Compound  Space group  Case  Functional  Remark  Result
hydroxylated wurtzite ZnO(10-10), with 3.0 terminal OH, 3.0 bridging OH and 3.0 H2O per nm²  -  O atom (in C5H7O2; bonded to C, and to Zn of the surface; one of 2 alike) of reacted acetylacetone (enol) (split into C5H7O2 (on Zn) and H (on O)), coverage 0.75 per nm²  r2SCAN ΔSCF on r2SCAN+rVV10 geometries  not checked against measurements; other products may be lower  core-level shift (CLS) of O 1s with respect to O bound to C in the free acetylacetone molecule -1.23 eV; initial-state part of the O 1s shift (relative to O bonded to C in gaseous Hacac) 0.19 eV; final-state (screening) contribution to the O 1s core-level binding-energy shift relative to O bonded to C in gaseous Hacac -1.42 eV
RuSi  Pm-3m  I trapped at a vacancy of Si, I next to 8 Ru and 6 Si, including the vacancy's formation, I taken from I2 gas, removed Si referred to the pure element  r2SCAN  not checked against measurements  solution energy without ZPE correction 6.48 eV; solution energy E_sol including zero-point energy 6.50 eV
Si  -  Bi_Si–Cᵢ complex, N↑ − N↓ equivalent to 0 μB at q = +1 and 1 μB at q = 0, higher-lying local minimum at q = 0  HSE06  -  E(+1/0) - E_VBM 0.66 eV; donor ionization energy (+1/0) 0.48 eV
HfO2  Pca21  Ta on Hf's site next to interstitial H, in its lowest form at each charge  r2SCAN  the pair may not be bound; not checked against measurements  relaxation volume at charge +2, Fermi level at the top of the valence band -1.2 Å³; V_rel (q = +2, E_F = CBM) 2.4 Å³; change in formation energy per unit tensile biaxial strain in the (001) plane for charge state +2 with the Fermi level at the valence band maximum 19 meV/%; dE^f/dε under [100] uniaxial tension, charge state +2, E_F = E_V -42 meV/%
reaction Ir(MeCp)(chd)* → Ir(MeCp)* + chd* on Ir(111) precovered with 5.6 CO per nm²  -  1.61 nm² cell, chd: 1,3-cyclohexadiene  harmonic transition-state theory on optB88-vdW//rev-vdW-DF2  the same calculation in rev-vdW-DF2 missed its lab check on clean surfaces' barriers; includes a transfer of charge that depends on the cell, and is probably overstated; DFT didn't follow the whole path; may be too fast, as any rise to the separated fragments isn't counted  lg(k_fwd/s⁻¹) at 200 °C 3.7; lg(k_fwd/s⁻¹) at 300 °C 5.2; lg(k_fwd/s⁻¹) at 400 °C 6.2
single F-for-O substitution in a low-density model of amorphous InGaZnO₄ at 4.75 g/cm³  -  threefold O site in the pristine host, with Ga at 1.82 Å and In at 2.06 and 2.11 Å  DD-PBE0  a learned potential made the glass; not checked against measurements; one site in one model  Fermi level, counted upwards from the conduction band minimum, at which the ion takes two electrons and parts into a neutral O vacancy and a distant ion (charge +1) -0.32 eV
amorphous MgAl2O4  -  one H2 molecule, at one cell's bottleneck, in a ring of 4 Al, 1 Mg and 5 O atoms, centred 1.55 Å from the nearest atom of the undisturbed glass, closest contact H to O 1.89 Å  r2SCAN on r2SCAN+rVV10 geometries  not checked against measurements; a learned potential made the glass  E_TS − E_gas for permeation (TS: highest point of the easiest path through the glass, gas: free-gas reference state) 1.96 eV; E_a for diffusion (highest transition state on the easiest route through the glass vs. the most stable site) 1.87 eV
surface step HCl_ads → Cl_ads + H_ads on tetragonal WSi₂(112) (Si-terminated) with 8.0 Cl per nm² preadsorbed  -  cell cross-section 1.24 nm^2  rev-vdW-DF2  the layer has a lower arrangement that the search missed; the surface itself rearranges; counts from the reactant's rearranged layer; may include a further rebuilding of the surface  Cl-H separation at the saddle point for the dissociating bond 1.48 Å; magnitude of the TS imaginary frequency with the slab atoms held fixed 379 cm⁻¹; total net Bader charge of the adsorbed species in the TS geometry -0.21 e; ΔE_ZPE‡ for the forward reaction -0.07 eV
reaction RhCp(CO)2* → Rh(CO)2* + (Cp)* on Rh(211) precovered with 11.2 H per nm²  -  cell cross-section 1.78 nm^2  optB88-vdW//rev-vdW-DF2  the same calculation in rev-vdW-DF2 missed its lab check on clean surfaces' barriers; only an estimate, as no saddle converged  saddle-point energy with respect to the gaseous reactant -2.76 eV
aqueous oxidation of the Si-Si bond of SiF3-SiH2CH3 (a cluster model of carbon-doped silicon) by peracetic acid  -  multistep oxidation in 1 M etchant with 3 extra explicit solvent waters  ωB97M-V/SMD//B3LYP-D4  this method missed its lab check  G_rel of the reactant complex (RC) at 25 °C, with the infinitely separated reactants set to zero 24.5 kJ mol⁻¹; ΔG at 25 °C from the separated reactants to the first transition state (Si–O bond formation with hydrogen transfer) 38.7 kJ mol⁻¹; free energy ΔG of the reaction intermediate referenced to infinitely separated reactants (adduct, 25 °C) 35.1 kJ mol⁻¹; Gibbs free energy of TS2 (Si–O formation, Si–Si and O–O cleavage, H transfer) relative to the separated reactants at 25 °C 56.0 kJ mol⁻¹; ΔG_PC relative to isolated reactants (T = 25 °C) -532.7 kJ mol⁻¹
amorphous In-Zn oxide (In:Zn = 5:1)  -  O atom (bonded to 3 In and 1 Zn; 3.98 Å from the defect) at interstitial H (charge +1; as a hydroxyl; nearest metals Zn at 2.5 Å, In at 2.6 Å, In at 2.6 Å, In at 3.0 Å and Zn at 3.2 Å)  r2SCAN  not checked against measurements; a learned potential made the glass; without the cell's charged background, about 0.2 eV higher per unit of positive charge; with the core hole its sign may differ  initial-state O 1s core-level binding energy shift relative to the O average in the defect-free film 0.19 eV; initial-state chemical shift of the O 1s XPS binding energy from the same atom's defect-free value 0.04 eV
the reactant complex of the gas-phase reaction MoO2Br2 + Si(OH)3(Si(OH)3) → MoO2(Si(OH)3)Br + SiBr(OH)3  -  singlet; second reactant: a molecular model of an oxygen vacancy, which is an Si-Si bond; surface modeled: silica  r2SCAN-D4//ωB97X-D3(BJ)  not checked against measurements  enthalpy relative to the separated reactants at 298 K -62.2 kJ mol⁻¹